Relaxed structures from a DFT study of the reaction O-H* + SiF4 → O-SiF3* + HF (first ligand exchange) on hydroxylated α-Al2O3(0001), with 15.3 bridging OH per nm²

They can include metastable forms, forms that only their symmetry keeps from distorting, and reference structures, such as a clean host or a free molecule. Many lattices were held, and may come from another functional. Learned potentials proposed many of the starting structures, and made any amorphous part.

A slab (49 Al, 4 F, 21 H, 84 O and 1 Si atoms), relaxed in r2SCAN+rVV10 with the first 35 atoms held:
159
Lattice="12.5758 0 0 -6.2879 10.891 0 0 0 25" pbc="T T F"
Al 0.001 0 6
Al 8.085 1.556 6
Al 3.594 3.112 6
Al -0.897 4.668 6
Al 7.187 6.224 6
Al 2.696 7.78 6
Al -1.796 9.335 6
O 11.002 0.59 6.137
O 1.299 1.069 6.137
O 3.871 1.453 6.137
O 6.511 2.146 6.137
O 9.383 2.625 6.137
O -0.621 3.009 6.137
O 2.019 3.702 6.137
O 4.892 4.181 6.137
O 7.464 4.565 6.137
O -2.472 5.258 6.137
O 0.401 5.737 6.137
O 2.972 6.121 6.137
O 5.612 6.814 6.137
O -4.091 7.293 6.137
O -1.519 7.677 6.137
O 1.121 8.369 6.137
O 3.994 8.848 6.137
O 6.565 9.233 6.137
O -3.37 9.925 6.137
O -0.498 10.404 6.137
O 2.074 10.789 6.137
Al 5.391 1.038 7.002
Al 0.899 2.594 7.002
Al 8.984 4.149 7.002
Al 4.492 5.705 7.002
Al 0.001 7.261 7.002
Al -4.491 8.817 7.002
Al 3.594 10.373 7.002
Al 2.695 0.518 7.279
Al 10.78 2.074 7.28
Al 6.289 3.632 7.278
Al 1.798 5.186 7.279
Al -2.695 6.742 7.276
Al 5.39 8.3 7.28
Al 0.9 9.854 7.277
O 4.279 0.067 8.277
O 6.787 0.561 8.28
O 9.595 0.932 8.276
O -0.212 1.623 8.277
O 2.299 2.119 8.285
O 5.108 2.489 8.279
O 7.867 3.178 8.278
O 10.381 3.669 8.272
O 0.622 4.042 8.281
O 3.375 4.733 8.284
O 5.884 5.224 8.278
O 8.698 5.598 8.271
O -1.111 6.288 8.275
O 1.401 6.78 8.277
O 4.202 7.151 8.28
O 6.971 7.846 8.273
O -3.091 8.339 8.269
O -0.281 8.711 8.274
O 2.478 9.405 8.279
O 4.989 9.894 8.275
O -4.772 10.269 8.274
Al 8.087 1.558 9.15
Al 3.6 3.113 9.147
Al -0.896 4.662 9.143
Al 7.184 6.223 9.144
Al -1.795 9.333 9.142
Al 0.001 0.001 9.153
Al 2.694 7.782 9.15
Al 5.396 1.037 9.605
Al 0.901 2.591 9.616
Al 8.976 4.152 9.603
Al 4.487 5.707 9.613
Al 0.003 7.257 9.601
Al -4.495 8.818 9.601
Al 3.591 10.374 9.612
O 7.46 4.802 10.448
O 8.312 7.185 10.442
O 1.312 8.253 10.449
O 6.564 9.465 10.446
O 8.352 0.128 10.466
O 11.186 0.484 10.453
O 1.114 0.96 10.463
O 3.874 1.661 10.459
O 6.684 2.046 10.478
O 9.198 2.519 10.453
O -0.62 3.23 10.461
O 2.21 3.593 10.503
O 4.689 4.075 10.479
O -2.287 5.141 10.452
O 0.211 5.623 10.454
O 2.969 6.316 10.492
O 5.794 6.716 10.453
O -1.517 7.892 10.452
O 3.804 8.731 10.459
O -3.181 9.804 10.454
O -0.683 10.295 10.465
Al 2.692 0.493 11.387
Al 10.78 2.066 11.387
Al 6.292 3.677 11.407
Al 1.768 5.179 11.396
Al -2.69 6.729 11.379
Al 5.408 8.321 11.391
Al 0.906 9.845 11.374
Al 12.55 0.015 11.731
Al 8.068 1.6 11.711
Al 3.605 3.075 11.702
Al -0.935 4.676 11.703
Al 7.198 6.274 11.704
Al 2.695 7.79 11.717
Al -1.822 9.317 11.704
O 6.015 5.194 12.543
O 8.718 5.757 12.547
H 4.894 0.422 12.642
O 6.895 0.491 12.619
O 9.59 1.103 12.562
O -0.43 1.538 12.622
O 2.463 1.961 12.579
O 7.663 3.123 12.601
O 10.524 3.55 12.595
O 0.593 4.235 12.601
O -1.314 6.204 12.607
H 4.552 6.423 12.606
O 1.553 6.664 12.564
H -0.568 6.828 12.599
O 4.237 7.349 12.625
O 6.782 7.783 12.582
O -2.943 8.199 12.589
H 7.503 8.43 12.648
O -0.268 8.883 12.552
O 2.267 9.32 12.603
O 5.112 9.785 12.552
H 3.029 9.927 12.647
O -4.766 10.42 12.553
O -2.225 10.822 12.63
H 0.323 2.152 12.663
O 5.126 2.808 12.655
H 8.411 3.743 12.653
O 3.179 4.564 12.742
H 5.555 2.006 12.968
H -1.672 3.278 13.435
H 6.192 4.928 13.449
H -2.586 7.931 13.44
H 7.287 0.206 13.452
H 9.772 1.322 13.476
H 2.782 1.711 13.451
H 0.616 4.615 13.483
H 8.864 5.993 13.464
H 1.663 6.573 13.513
H -0.102 9.099 13.471
H 5.236 9.532 13.479
H -4.614 10.61 13.48
H 4.479 7.89 14.022
Si 3.305 4.517 14.32
F 4.643 8.387 14.849
F 4.593 5.194 14.914
F 3.224 3.085 14.98
F 2.079 5.31 14.966

A slab (49 Al, 4 F, 21 H, 84 O and 1 Si atoms), relaxed in r2SCAN+rVV10 with the first 35 atoms held:
159
Lattice="12.5758 0 0 -6.2879 10.891 0 0 0 25" pbc="T T F"
Al 0.001 0 6
Al 8.085 1.556 6
Al 3.594 3.112 6
Al -0.897 4.668 6
Al 7.187 6.224 6
Al 2.696 7.78 6
Al -1.796 9.335 6
O 11.002 0.59 6.137
O 1.299 1.069 6.137
O 3.871 1.453 6.137
O 6.511 2.146 6.137
O 9.383 2.625 6.137
O -0.621 3.009 6.137
O 2.019 3.702 6.137
O 4.892 4.181 6.137
O 7.464 4.565 6.137
O -2.472 5.258 6.137
O 0.401 5.737 6.137
O 2.972 6.121 6.137
O 5.612 6.814 6.137
O -4.091 7.293 6.137
O -1.519 7.677 6.137
O 1.121 8.369 6.137
O 3.994 8.848 6.137
O 6.565 9.233 6.137
O -3.37 9.925 6.137
O -0.498 10.404 6.137
O 2.074 10.789 6.137
Al 5.391 1.038 7.002
Al 0.899 2.594 7.002
Al 8.984 4.149 7.002
Al 4.492 5.705 7.002
Al 0.001 7.261 7.002
Al -4.491 8.817 7.002
Al 3.594 10.373 7.002
Al 2.695 0.517 7.281
Al 10.78 2.073 7.28
Al 6.292 3.63 7.278
Al 1.797 5.187 7.276
Al -2.696 6.743 7.276
Al 5.391 8.299 7.28
Al 0.899 9.856 7.276
O 4.277 0.07 8.277
O 6.789 0.558 8.274
O 9.601 0.929 8.275
O -0.213 1.624 8.279
O 2.295 2.125 8.287
O 5.111 2.492 8.28
O 7.871 3.176 8.277
O 10.38 3.669 8.272
O 0.621 4.046 8.286
O 3.38 4.73 8.282
O 5.886 5.221 8.281
O 8.698 5.597 8.275
O -1.119 6.292 8.269
O 1.399 6.781 8.274
O 4.206 7.15 8.278
O 6.971 7.845 8.277
O -3.095 8.34 8.273
O -0.286 8.712 8.274
O 2.48 9.4 8.274
O 4.993 9.892 8.277
O -4.774 10.269 8.276
Al 3.604 3.111 9.143
Al -0.91 4.667 9.142
Al 2.694 7.781 9.144
Al 0.004 0 9.154
Al 8.091 1.55 9.151
Al 7.19 6.222 9.152
Al -1.803 9.338 9.151
Al 5.398 1.033 9.608
Al 0.899 2.595 9.616
Al 8.976 4.144 9.61
Al 4.498 5.703 9.606
Al -0.016 7.281 9.591
Al -4.494 8.815 9.609
Al 3.597 10.367 9.609
O 3.862 1.673 10.442
O 0.177 5.643 10.427
O 1.312 8.248 10.449
O 8.366 0.113 10.457
O 11.192 0.473 10.462
O 1.116 0.966 10.463
O 6.707 2.03 10.455
O 9.205 2.513 10.459
O -0.62 3.236 10.457
O 2.226 3.624 10.508
O 4.695 4.081 10.502
O 7.459 4.784 10.46
O -2.294 5.138 10.461
O 2.969 6.309 10.467
O 5.803 6.7 10.455
O 8.301 7.182 10.458
O -1.526 7.902 10.454
O 3.81 8.725 10.454
O 6.567 9.457 10.461
O -3.186 9.812 10.46
O -0.68 10.293 10.458
Al 1.706 5.224 11.3
Al 2.694 0.506 11.399
Al 10.787 2.066 11.389
Al 6.317 3.618 11.405
Al -2.695 6.738 11.388
Al 5.401 8.292 11.394
Al 0.908 9.842 11.386
Al 12.555 0.013 11.726
Al 8.074 1.565 11.72
Al 3.612 3.072 11.7
Al -0.934 4.677 11.719
Al 7.172 6.24 11.72
Al 2.69 7.788 11.713
Al -1.813 9.35 11.718
O 5.154 2.616 12.522
O 0.651 4.24 12.527
O 1.578 6.625 12.548
O 4.233 7.3 12.534
O 6.947 0.43 12.598
H 4.819 0.596 12.647
O 9.615 1.091 12.56
O -0.417 1.54 12.617
O 2.448 2.015 12.58
H 0.345 2.145 12.641
O 7.676 3.087 12.618
O -2.035 3.546 12.612
O 6.028 5.114 12.58
O 8.71 5.761 12.557
O -1.32 6.205 12.609
H -0.574 6.83 12.633
O 6.771 7.76 12.616
O -2.945 8.22 12.594
O -0.27 8.864 12.555
O 2.274 9.299 12.616
O 5.135 9.771 12.594
O -4.766 10.44 12.569
O -2.22 10.87 12.611
H 8.425 3.707 12.66
H 4.135 5.261 12.661
H 7.527 8.373 12.651
H 3.03 9.911 12.657
O 3.407 4.614 12.899
H 7.314 0.161 13.445
H -2.588 7.952 13.445
H 5.475 9.486 13.447
H 9.78 1.331 13.473
H 2.752 1.837 13.478
H 5.291 2.698 13.469
H -1.655 3.268 13.451
H 0.773 4.435 13.463
H 6.256 4.9 13.491
H 8.872 5.978 13.476
H 1.825 6.488 13.473
H 4.338 7.435 13.479
H -0.097 9.1 13.467
H -4.591 10.683 13.48
Si 3.338 4.568 14.623
F 3.62 2.944 14.81
F 3.031 6.196 14.803
F 1.789 4.299 15.061
F 4.833 4.84 15.198

A slab (49 Al, 4 F, 21 H, 84 O and 1 Si atoms), relaxed in r2SCAN+rVV10 with the first 35 atoms held:
159
Lattice="12.5758 0 0 -6.2879 10.891 0 0 0 25" pbc="T T F"
Al 0.001 0 6
Al 8.085 1.556 6
Al 3.594 3.112 6
Al -0.897 4.668 6
Al 7.187 6.224 6
Al 2.696 7.78 6
Al -1.796 9.335 6
O 11.002 0.59 6.137
O 1.299 1.069 6.137
O 3.871 1.453 6.137
O 6.511 2.146 6.137
O 9.383 2.625 6.137
O -0.621 3.009 6.137
O 2.019 3.702 6.137
O 4.892 4.181 6.137
O 7.464 4.565 6.137
O -2.472 5.258 6.137
O 0.401 5.737 6.137
O 2.972 6.121 6.137
O 5.612 6.814 6.137
O -4.091 7.293 6.137
O -1.519 7.677 6.137
O 1.121 8.369 6.137
O 3.994 8.848 6.137
O 6.565 9.233 6.137
O -3.37 9.925 6.137
O -0.498 10.404 6.137
O 2.074 10.789 6.137
Al 5.391 1.038 7.002
Al 0.899 2.594 7.002
Al 8.984 4.149 7.002
Al 4.492 5.705 7.002
Al 0.001 7.261 7.002
Al -4.491 8.817 7.002
Al 3.594 10.373 7.002
Al 2.695 0.519 7.281
Al 10.78 2.073 7.278
Al 6.291 3.63 7.278
Al 1.798 5.187 7.278
Al -2.696 6.743 7.275
Al 5.391 8.298 7.28
Al 0.9 9.855 7.276
O 4.277 0.07 8.279
O 6.789 0.557 8.274
O 9.601 0.929 8.276
O -0.213 1.623 8.279
O 2.296 2.124 8.29
O 5.111 2.492 8.284
O 7.872 3.175 8.276
O 10.38 3.669 8.271
O 0.621 4.044 8.284
O 3.379 4.729 8.287
O 5.886 5.22 8.28
O 8.699 5.598 8.273
O -1.12 6.292 8.269
O 1.399 6.782 8.275
O 4.205 7.15 8.28
O 6.971 7.845 8.276
O -3.094 8.34 8.274
O -0.285 8.713 8.276
O 2.48 9.4 8.276
O 4.992 9.891 8.278
O -4.774 10.269 8.277
Al 8.09 1.549 9.149
Al -0.907 4.667 9.139
Al 7.189 6.221 9.147
Al -1.8 9.339 9.15
Al 0.003 0 9.153
Al 3.603 3.11 9.159
Al 2.694 7.78 9.15
Al 5.394 1.036 9.61
Al 0.899 2.595 9.615
Al 8.977 4.142 9.605
Al 4.495 5.704 9.611
Al -0.013 7.279 9.593
Al -4.493 8.816 9.607
Al 3.596 10.365 9.609
O 0.18 5.638 10.423
O 8.366 0.112 10.459
O 11.192 0.472 10.462
O 1.115 0.967 10.465
O 3.863 1.68 10.452
O 6.711 2.028 10.452
O 9.205 2.512 10.459
O -0.625 3.233 10.452
O 2.223 3.617 10.514
O 4.691 4.087 10.51
O 7.463 4.783 10.454
O -2.295 5.14 10.458
O 2.966 6.311 10.472
O 5.807 6.7 10.45
O 8.302 7.183 10.456
O -1.523 7.902 10.456
O 1.312 8.248 10.456
O 3.808 8.726 10.458
O 6.568 9.457 10.459
O -3.185 9.813 10.46
O -0.68 10.296 10.461
Al 1.714 5.213 11.307
Al 2.696 0.512 11.391
Al 10.785 2.064 11.385
Al 6.316 3.618 11.395
Al -2.696 6.739 11.382
Al 5.402 8.293 11.387
Al 0.908 9.841 11.386
Al 12.557 0.013 11.725
Al 8.074 1.564 11.717
Al 3.602 3.101 11.741
Al -0.939 4.677 11.709
Al 7.173 6.239 11.711
Al 2.695 7.788 11.727
Al -1.816 9.351 11.715
O 5.162 2.607 12.512
O 0.636 4.226 12.514
O 1.566 6.629 12.536
O 4.239 7.312 12.527
O 6.952 0.428 12.606
H 4.823 0.597 12.632
O 9.614 1.091 12.561
O -0.419 1.541 12.618
O 2.45 2.001 12.599
H 0.34 2.15 12.637
O 7.678 3.086 12.619
O -2.038 3.546 12.61
O 6.044 5.103 12.578
O 8.711 5.762 12.556
O -1.319 6.206 12.606
H -0.582 6.841 12.614
O 6.771 7.757 12.615
O -2.943 8.219 12.597
H 7.524 8.372 12.649
O -0.275 8.867 12.564
O 2.272 9.3 12.624
O 5.137 9.773 12.593
O -4.764 10.436 12.565
O -2.218 10.871 12.613
H 8.431 3.701 12.654
H 4.089 5.214 12.732
H 3.034 9.905 12.66
O 3.355 4.59 12.952
H 7.352 0.147 13.434
H -1.644 3.268 13.442
H 0.774 4.483 13.43
H -2.566 7.944 13.438
H 5.47 9.477 13.444
H 9.781 1.346 13.469
H 2.8 1.753 13.46
H 5.335 2.683 13.45
H 6.345 4.879 13.462
H 8.87 6.007 13.468
H 1.648 6.426 13.47
H 4.453 7.338 13.46
H -0.123 9.153 13.466
H -4.591 10.676 13.477
F 3.731 3.013 14.797
F 1.778 5.034 14.787
F 4.453 5.714 14.801
Si 3.329 4.57 14.869
F 3.299 4.561 16.488

A slab (49 Al, 4 F, 21 H, 84 O and 1 Si atoms), relaxed in r2SCAN+rVV10 with the first 35 atoms held:
159
Lattice="12.5758 0 0 -6.2879 10.891 0 0 0 25" pbc="T T F"
Al 0.001 0 6
Al 8.085 1.556 6
Al 3.594 3.112 6
Al -0.897 4.668 6
Al 7.187 6.224 6
Al 2.696 7.78 6
Al -1.796 9.335 6
O 11.002 0.59 6.137
O 1.299 1.069 6.137
O 3.871 1.453 6.137
O 6.511 2.146 6.137
O 9.383 2.625 6.137
O -0.621 3.009 6.137
O 2.019 3.702 6.137
O 4.892 4.181 6.137
O 7.464 4.565 6.137
O -2.472 5.258 6.137
O 0.401 5.737 6.137
O 2.972 6.121 6.137
O 5.612 6.814 6.137
O -4.091 7.293 6.137
O -1.519 7.677 6.137
O 1.121 8.369 6.137
O 3.994 8.848 6.137
O 6.565 9.233 6.137
O -3.37 9.925 6.137
O -0.498 10.404 6.137
O 2.074 10.789 6.137
Al 5.391 1.038 7.002
Al 0.899 2.594 7.002
Al 8.984 4.149 7.002
Al 4.492 5.705 7.002
Al 0.001 7.261 7.002
Al -4.491 8.817 7.002
Al 3.594 10.373 7.002
Al 2.696 0.519 7.279
Al 10.78 2.075 7.279
Al 6.289 3.631 7.278
Al 1.797 5.187 7.278
Al -2.694 6.743 7.278
Al 5.39 8.299 7.279
Al 0.899 9.855 7.278
O 4.276 0.067 8.277
O 6.788 0.559 8.274
O 9.599 0.932 8.275
O -0.215 1.623 8.277
O 2.296 2.117 8.278
O 5.107 2.489 8.277
O 7.87 3.178 8.276
O 10.381 3.671 8.274
O 0.618 4.044 8.278
O 3.377 4.733 8.28
O 5.888 5.225 8.276
O 8.7 5.599 8.275
O -1.114 6.29 8.276
O 1.398 6.782 8.276
O 4.207 7.154 8.278
O 6.971 7.846 8.276
O -3.094 8.339 8.274
O -0.283 8.711 8.275
O 2.48 9.401 8.277
O 4.991 9.894 8.275
O -4.774 10.268 8.275
Al 0.001 -0.001 9.148
Al 8.087 1.555 9.148
Al 3.596 3.11 9.149
Al -0.897 4.667 9.146
Al 7.187 6.222 9.147
Al 2.694 7.779 9.149
Al -1.795 9.334 9.147
Al 5.389 1.038 9.605
Al 0.897 2.596 9.608
Al 8.981 4.15 9.605
Al 4.488 5.707 9.606
Al -0.002 7.262 9.605
Al -4.493 8.817 9.606
Al 3.591 10.372 9.606
O 8.36 0.121 10.457
O 11.188 0.478 10.46
O 1.112 0.964 10.46
O 3.866 1.678 10.454
O 6.699 2.034 10.457
O 9.197 2.519 10.458
O -0.623 3.233 10.456
O 2.206 3.594 10.475
O 4.701 4.078 10.469
O 7.462 4.789 10.455
O -2.288 5.146 10.459
O 0.212 5.63 10.457
O 2.968 6.338 10.466
O 5.799 6.701 10.457
O 8.298 7.187 10.459
O -1.521 7.901 10.457
O 1.307 8.258 10.459
O 3.806 8.739 10.459
O 6.563 9.457 10.456
O -3.185 9.814 10.459
O -0.684 10.299 10.459
Al 2.695 0.518 11.38
Al 10.781 2.073 11.38
Al 6.294 3.629 11.38
Al 1.789 5.186 11.388
Al -2.694 6.741 11.381
Al 5.393 8.297 11.38
Al 0.9 9.852 11.381
Al 12.554 0.02 11.715
Al 8.065 1.576 11.714
Al 3.577 3.126 11.717
Al -0.923 4.687 11.71
Al 7.166 6.244 11.713
Al 2.677 7.8 11.717
Al -1.819 9.355 11.713
O 5.125 2.645 12.539
O 4.22 7.317 12.544
O 6.941 0.443 12.603
H 4.822 0.601 12.634
O 9.606 1.099 12.558
O -0.423 1.542 12.619
O 2.449 1.999 12.602
H 0.331 2.158 12.644
O 7.662 3.096 12.621
O -2.046 3.554 12.598
H 8.416 3.713 12.646
O 0.618 4.218 12.563
O 6.037 5.11 12.592
H 3.941 5.274 12.613
O 8.706 5.767 12.559
O -1.322 6.209 12.618
O 1.535 6.673 12.581
H -0.57 6.827 12.632
O 6.761 7.763 12.62
O -2.944 8.222 12.599
H 7.515 8.379 12.647
O -0.279 8.882 12.562
O 2.271 9.319 12.622
O 5.137 9.778 12.594
H 3.029 9.931 12.645
O -4.767 10.435 12.557
O -2.221 10.877 12.617
O 3.19 4.65 12.667
H 7.342 0.156 13.428
H 2.842 1.713 13.431
H -1.656 3.271 13.429
H 6.409 4.837 13.434
H -2.553 7.94 13.431
H 5.508 9.495 13.434
H 9.775 1.352 13.466
H 5.319 2.807 13.461
H 0.745 4.499 13.47
H 8.873 6.019 13.467
H 1.815 6.44 13.467
H 4.425 7.481 13.465
H -0.122 9.155 13.467
H -4.596 10.683 13.467
F 4.326 5.651 15.037
F 3.646 3.128 15.067
F 1.804 5.007 15.129
Si 3.274 4.588 15.489
F 3.315 4.585 17.059

A slab (49 Al, 4 F, 21 H, 84 O and 1 Si atoms), relaxed in r2SCAN+rVV10 with the first 35 atoms held:
159
Lattice="12.5758 0 0 -6.2879 10.891 0 0 0 25" pbc="T T F"
Al 0.001 0 6
Al 8.085 1.556 6
Al 3.594 3.112 6
Al -0.897 4.668 6
Al 7.187 6.224 6
Al 2.696 7.78 6
Al -1.796 9.335 6
O 11.002 0.59 6.137
O 1.299 1.069 6.137
O 3.871 1.453 6.137
O 6.511 2.146 6.137
O 9.383 2.625 6.137
O -0.621 3.009 6.137
O 2.019 3.702 6.137
O 4.892 4.181 6.137
O 7.464 4.565 6.137
O -2.472 5.258 6.137
O 0.401 5.737 6.137
O 2.972 6.121 6.137
O 5.612 6.814 6.137
O -4.091 7.293 6.137
O -1.519 7.677 6.137
O 1.121 8.369 6.137
O 3.994 8.848 6.137
O 6.565 9.233 6.137
O -3.37 9.925 6.137
O -0.498 10.404 6.137
O 2.074 10.789 6.137
Al 5.391 1.038 7.002
Al 0.899 2.594 7.002
Al 8.984 4.149 7.002
Al 4.492 5.705 7.002
Al 0.001 7.261 7.002
Al -4.491 8.817 7.002
Al 3.594 10.373 7.002
Al 2.695 0.52 7.279
Al 10.781 2.075 7.28
Al 6.288 3.628 7.275
Al 1.797 5.186 7.28
Al -2.691 6.743 7.277
Al 5.389 8.302 7.278
Al 0.899 9.854 7.277
O 4.278 0.065 8.277
O 6.789 0.556 8.269
O 9.6 0.932 8.275
O -0.215 1.623 8.276
O 2.295 2.119 8.282
O 5.106 2.491 8.278
O 7.866 3.181 8.283
O 10.377 3.673 8.274
O 0.62 4.042 8.28
O 3.378 4.733 8.28
O 5.886 5.226 8.278
O 8.694 5.598 8.278
O -1.114 6.288 8.274
O 1.402 6.78 8.276
O 4.207 7.152 8.284
O 6.97 7.849 8.276
O -3.092 8.339 8.273
O -0.279 8.709 8.273
O 2.484 9.402 8.277
O 4.993 9.894 8.277
O -4.772 10.269 8.275
Al 8.089 1.546 9.148
Al -0.895 4.666 9.149
Al 7.182 6.229 9.131
Al 0.003 0.006 9.152
Al 3.593 3.109 9.155
Al 2.691 7.781 9.153
Al -1.787 9.328 9.15
Al 5.38 1.023 9.601
Al 0.899 2.6 9.62
Al 8.979 4.15 9.605
Al 4.478 5.712 9.6
Al 0.007 7.256 9.608
Al -4.482 8.832 9.601
Al 3.594 10.371 9.611
O 6.698 2.019 10.436
O -0.634 3.229 10.449
O 8.319 7.191 10.443
O 8.367 0.122 10.461
O 11.186 0.478 10.465
O 1.115 0.965 10.462
O 3.865 1.68 10.452
O 9.188 2.523 10.463
O 2.217 3.608 10.492
O 4.695 4.092 10.472
O 7.441 4.802 10.475
O -2.297 5.148 10.458
O 0.207 5.624 10.452
O 2.97 6.32 10.485
O 5.804 6.71 10.465
O -1.51 7.901 10.453
O 1.319 8.255 10.452
O 3.815 8.731 10.462
O 6.572 9.465 10.452
O -3.177 9.813 10.46
O -0.673 10.293 10.457
Al 6.277 3.585 11.308
Al 2.703 0.51 11.402
Al 10.775 2.075 11.391
Al 1.771 5.175 11.429
Al -2.668 6.745 11.382
Al 5.407 8.326 11.374
Al 0.918 9.847 11.389
Al -0.016 0.034 11.724
Al 8.058 1.593 11.726
Al 3.568 3.117 11.735
Al -0.93 4.681 11.713
Al 7.233 6.296 11.677
Al 2.688 7.77 11.72
Al -1.803 9.356 11.717
O 5.14 2.668 12.508
H 5.081 5.843 12.514
O 4.267 7.281 12.545
O 6.947 0.445 12.598
O 9.59 1.12 12.572
O -0.433 1.548 12.62
O 2.439 1.975 12.58
O 7.608 3.159 12.577
O 10.509 3.56 12.592
H 8.365 3.769 12.622
O 0.589 4.206 12.553
O 5.92 5.27 12.598
O 8.697 5.762 12.562
O -1.325 6.209 12.609
O 1.546 6.66 12.564
H -0.57 6.824 12.629
O 6.785 7.784 12.596
O -2.936 8.219 12.589
H 7.52 8.423 12.648
O -0.263 8.878 12.56
O 2.294 9.296 12.617
O 5.135 9.78 12.59
H 3.045 9.914 12.65
O -4.771 10.424 12.566
O -2.214 10.866 12.616
H 4.815 0.603 12.66
H 0.307 2.181 12.654
O 3.183 4.57 12.791
H 7.31 0.186 13.449
H 5.31 2.858 13.437
H -1.696 3.309 13.443
H -2.57 7.949 13.436
H 5.479 9.506 13.445
H 9.776 1.354 13.482
H 2.68 1.823 13.499
H 0.74 4.448 13.479
H 5.882 4.923 13.524
H 8.852 6.001 13.477
H 1.604 6.483 13.509
H 4.318 7.463 13.49
H -0.105 9.126 13.473
H -4.589 10.679 13.472
Si 3.261 4.64 14.431
F 4.929 4.231 14.639
F 1.664 5.096 14.766
F 3.694 6.122 14.97
F 2.942 3.206 15.128

A slab (49 Al, 4 F, 21 H, 84 O and 1 Si atoms), relaxed in r2SCAN+rVV10 with the first 35 atoms held:
159
Lattice="12.5758 0 0 -6.2879 10.891 0 0 0 25" pbc="T T F"
Al 0.001 0 6
Al 8.085 1.556 6
Al 3.594 3.112 6
Al -0.897 4.668 6
Al 7.187 6.224 6
Al 2.696 7.78 6
Al -1.796 9.335 6
O 11.002 0.59 6.137
O 1.299 1.069 6.137
O 3.871 1.453 6.137
O 6.511 2.146 6.137
O 9.383 2.625 6.137
O -0.621 3.009 6.137
O 2.019 3.702 6.137
O 4.892 4.181 6.137
O 7.464 4.565 6.137
O -2.472 5.258 6.137
O 0.401 5.737 6.137
O 2.972 6.121 6.137
O 5.612 6.814 6.137
O -4.091 7.293 6.137
O -1.519 7.677 6.137
O 1.121 8.369 6.137
O 3.994 8.848 6.137
O 6.565 9.233 6.137
O -3.37 9.925 6.137
O -0.498 10.404 6.137
O 2.074 10.789 6.137
Al 5.391 1.038 7.002
Al 0.899 2.594 7.002
Al 8.984 4.149 7.002
Al 4.492 5.705 7.002
Al 0.001 7.261 7.002
Al -4.491 8.817 7.002
Al 3.594 10.373 7.002
Al 2.697 0.52 7.279
Al 10.779 2.076 7.28
Al 6.288 3.629 7.279
Al 1.796 5.183 7.279
Al -2.693 6.741 7.277
Al 5.391 8.301 7.276
Al 0.897 9.856 7.278
O 4.28 0.066 8.277
O 6.79 0.558 8.274
O 9.598 0.93 8.278
O -0.217 1.624 8.275
O 2.294 2.12 8.281
O 5.106 2.49 8.277
O 7.867 3.18 8.28
O 10.377 3.671 8.273
O 0.616 4.043 8.279
O 3.375 4.734 8.281
O 5.884 5.228 8.278
O 8.695 5.6 8.274
O -1.114 6.288 8.275
O 1.401 6.776 8.277
O 4.203 7.152 8.281
O 6.97 7.847 8.276
O -3.089 8.34 8.274
O -0.278 8.708 8.274
O 2.485 9.4 8.281
O 4.992 9.891 8.282
O -4.769 10.269 8.27
Al 0.009 0.01 9.145
Al 7.186 6.224 9.141
Al 2.69 7.774 9.134
Al 8.084 1.553 9.155
Al 3.594 3.107 9.158
Al -0.9 4.663 9.15
Al -1.784 9.336 9.151
Al 5.385 1.037 9.612
Al 0.896 2.602 9.62
Al 8.972 4.149 9.608
Al 4.479 5.695 9.6
Al -0.005 7.251 9.606
Al -4.469 8.824 9.593
Al 3.591 10.374 9.609
O 1.314 8.259 10.442
O 6.588 9.476 10.433
O 8.365 0.114 10.464
O 11.185 0.471 10.467
O 1.109 0.965 10.459
O 3.86 1.675 10.453
O 6.694 2.033 10.458
O 9.189 2.518 10.46
O -0.637 3.229 10.452
O 2.207 3.607 10.489
O 4.683 4.079 10.468
O 7.444 4.798 10.459
O -2.299 5.148 10.455
O 0.205 5.624 10.457
O 2.972 6.319 10.497
O 5.783 6.72 10.456
O 8.3 7.188 10.45
O -1.515 7.902 10.455
O 3.82 8.716 10.479
O -3.177 9.814 10.458
O -0.674 10.295 10.46
Al 5.456 8.347 11.307
Al 2.697 0.509 11.401
Al 10.769 2.074 11.391
Al 6.267 3.63 11.39
Al 1.762 5.157 11.437
Al -2.689 6.747 11.384
Al 0.911 9.852 11.393
Al -0.022 0.038 11.723
Al 8.053 1.591 11.727
Al 3.57 3.114 11.732
Al -0.944 4.684 11.715
Al 7.194 6.247 11.704
Al 2.646 7.77 11.676
Al -1.806 9.358 11.718
O 5.12 2.649 12.543
O 5.951 5.2 12.533
H 4.669 6.268 12.495
O 6.958 0.427 12.604
O 9.594 1.102 12.566
O -0.441 1.542 12.625
O 2.421 1.975 12.561
O 7.632 3.125 12.605
O 10.503 3.556 12.595
O 0.571 4.211 12.568
O 8.706 5.767 12.556
O -1.334 6.214 12.61
O 1.55 6.66 12.562
H -0.585 6.835 12.625
O 4.269 7.203 12.599
O 6.765 7.775 12.581
O -2.945 8.227 12.588
H 7.516 8.394 12.64
O -0.262 8.874 12.561
O 2.316 9.267 12.621
O 5.133 9.739 12.57
H 3.057 9.899 12.643
O -4.783 10.42 12.563
O -2.223 10.864 12.618
H 4.788 0.622 12.674
H 0.305 2.169 12.659
H 8.382 3.744 12.654
O 3.156 4.572 12.777
H -1.695 3.303 13.442
H -2.59 7.952 13.438
H 5.513 9.453 13.406
H 7.318 0.185 13.462
H 9.769 1.353 13.474
H 2.627 1.859 13.494
H 5.257 2.89 13.467
H 0.709 4.459 13.493
H 6.008 4.948 13.465
H 8.871 5.969 13.478
H 1.584 6.501 13.512
H -0.116 9.138 13.471
H -4.59 10.673 13.468
H 4.241 7.316 13.569
Si 3.229 4.627 14.418
F 4.825 4.191 14.724
F 1.665 5.147 14.796
F 3.695 6.162 14.868
F 2.806 3.168 15.032
